We ran r²SCAN on a zinc-on-silver substitution (ZnAg) in CaAu10Ag2 (P-1, triclinic) (sublattice concentration 1/4) and found that its substitution energy E_sub is -0.6 eV.
When Cd8Se5Te3 (P3m1, trigonal) is calculated with HSE06, the a-axis length is 4.458 Å and the c-axis length is 29.11 Å.
We ran LDA on Ru5RhPt2 (P3m1, trigonal) and found that its electronic density of states near the Fermi level (within about 0.2 eV) is 1.031 states/eV per atom.
When the (100) face of BaTiNiAs2 (I-4m2, tetragonal) (10.0 Å thick film) is calculated with PBEsol (remark: doubtful), the WF is 3.8 eV.
When W5Ta2Mo2 (Immm) is calculated with WC (remark: doubtful: it includes the strain energy of another functional's geometry), the mixing energy relative to W5Mo4 and W5Ta4 in the I4/mmm structure is -70.45 meV atom⁻¹.
We ran r²SCAN on the (10-10) surface of AlGeO3 (P-31m) (16.8 Å film) and found that its VBM depth below vacuum is 6.9 eV.
When Cd4Sn2Se3S5 (Pm, monoclinic) is calculated with HSE06, the average volume per atom is 28 Å³ per atom.
When an antimony-on-tellurium substitution (SbTe) (site 3 of 3) in Hf4S4SeTe3 (P1, triclinic) (sublattice concentration 1/6) is calculated with r2SCAN+D3(BJ), the a-axis length is 3.732 Å, the lattice constant b is 6.463 Å, the c-axis length is 13.28 Å, the mean dopant–neighbour distance over the 3 closest atoms is 2.945 Å and the lattice volume change on a per-atom basis is -0.616 %.
When a neutral calcium self-interstitial (Ca(i)) in Ca9In4N (P-1, triclinic) (periodic cell with 28 atoms) is calculated with r2SCAN+SOC, the electronic density of states near the Fermi level (within about 0.4 eV) is 0.679 states/eV per atom.
When W substituting for Pt in VPt3 (Pm-3m) (1 in 24) is calculated with HSE06 (remark: doubtful: the cell isn't fully relaxed), the substitution energy E_sub is 1.1 eV.
When a neutral Ga vacancy (site 2 of 2) in Sc2Ga3AlN6 (P2/m) (24-atom cell) is calculated with r²SCAN, the average outward displacement of the defect's nearest neighbors is 0.149 Å and the max. displacement of host atoms is 0.241 Å.
We ran r²SCAN on the (10-10) face of cesium manganese tribromide (CsMnBr3) (P6_3/mmc, hexagonal) (6.5 Å thick film) (remark: not the ground state) and found that its magnetization M is 1.0 Bohr magnetons per atom.
When the (100) face of Ag2Zn2Sn (P4/mbm, tetragonal) (11.8 Å thick film) is calculated with HSE06, the WF is 4.2 eV.
We ran HSE12s on MgAg2Cu (Fm-3m, cubic) and found that its calculated band gap is 0.0 eV.
When the (11-20) face of InGa2BAs4 (R3m, rhombohedral) (3.9 Å thick film) is calculated with SevenNet-l3i5 (machine-learned potential), the surface energy σ is 0.2 J/m².
We ran rev-vdW-DF2 on PtSeO3 (P2_1/m, monoclinic) and found that its average volume per atom is 15 Å³ per atom.
We ran r²SCAN on the (010) face of Pb4AsI5 (C2/m, monoclinic) (8.9 Å thick film) and found that its VBM depth below vacuum is 5.4 eV.
We ran PBEsol on a carbon-on-nitrogen substitution (CN) (site 5 of 7) in Hf4Ti3N7 (R3m, rhombohedral) (14.3% C substitution) and found that its electronic density of states near the Fermi level (within about 0.4 eV) is 0.327 states/eV per atom.
When a sulfur-on-oxygen substitution (SO) (site 2 of 2) in a sheet of CoSb2O3Br2 (sublattice concentration 1/12) is calculated with r²SCAN (remark: not the ground state), the a-axis length is 5.352 Å, the lattice constant b is 8.237 Å, the thickness between the outermost atoms is 6.327 Å, the mean dopant–neighbour distance over the 3 closest atoms is 2.406 Å and the relative variation of the area per atom is 3.026 %.
When substitutional ruthenium (RuRh) in fcc rhodium metal (sublattice concentration 1/27) is calculated with r²SCAN, the substitution energy E_sub is -0.1 eV.
We ran HSE06 on S substituting for Cl (next to 1 V) in K2VCl3F (Immm) (1 in 15) (remark: not the ground state) and found that its a-axis length is 4.120 Å, its lattice constant b is 5.000 Å, its c-axis length is 16.17 Å, its mean shortest interatomic distance from the doping site is 2.232 Å and its lattice volume change on a per-atom basis is -0.552 %.
When TiNb2Cu12 (I4/m, tetragonal) is calculated with PET-OMat-S (machine-learned potential), the Hill shear modulus is 27.00 GPa, the isotropic Young's modulus in the Voigt–Reuss–Hill (VRH) scheme is 76.21 GPa, the C11 is 182.4 GPa, the C12 is 124.4 GPa, the C13 is 126.3 GPa and the C33 is 172.4 GPa.
We ran PBEsol on SrCaPd6Ga (Cm) and found that its speed of sound (longitudinal, polycrystalline) is 4.316 km/s, its polycrystalline shear wave velocity is 2.081 km/s and its Debye temperature from elastic constants is 265.2 K.
When a neutral B interstitial in Ag3GaTe4 (I-42m) (32-atom cell) is calculated with r²SCAN, the max. displacement of host atoms is 1.968 Å.
We ran r2SCAN+D3(BJ) on an aluminum-on-platinum substitution (AlPt) (site 3 of 4) in SnPt4S7Se3 (P3m1, trigonal) (sublattice concentration 1/12) and found that its substitution energy E_sub is -1.5 eV.
When a selenium-on-iodine substitution (SeI) in Cs5Br3I2 (C2/m, monoclinic) (sublattice concentration 1/6) is calculated with r2SCAN+D3(BJ), the cell spin magnetic moment is 1 Bohr magnetons and the largest atomic spin magnetic moment is 0.888 Bohr magnetons.
We ran r²SCAN on Co4Al3SiGe4 (I-42m, tetragonal) and found that its electronic density of states near the Fermi level (within about 0.4 eV) is 0.587 states/eV per atom and its mixing energy relative to CoSiGe and CoAlGe in the P4/nmm structure is -4.032 meV atom⁻¹.
When MoCoNi (P3m1, trigonal) is calculated with MACE-MPA-0 (machine-learned potential), the average volume per atom is 13 Å³ per atom.
When the (010) face of TlGaO2 (Ima2, orthorhombic) (8.0 Å thick film) is calculated with HISS, the EA is 2.0 eV.
We ran TPSS on a neutral Y interstitial in YPdGa2Al4 (P4/mmm) (32-atom cell) and found that its electronic density of states near the Fermi level (within about 0.4 eV) is 0.347 states/eV per atom.
When SbS2 (C2/m) is calculated with rVV10, the calculated band gap is 0.7 eV.
We ran mBEEF on WSnS3Se (Imm2, orthorhombic) (remark: doubtful: it includes the strain energy of another functional's geometry) and found that its formation enthalpy is -0.4 eV/atom.